{"compound": "InGaTe5", "space_group": "I-4, No. 82", "method": "r2SCAN", "heat of formation [eV atom⁻¹]": -0.31}
{"compound": "Ga4AlP2Bi3", "space_group": "Cm, No. 8", "method": "r2SCAN", "heat of formation [eV atom⁻¹]": -0.17}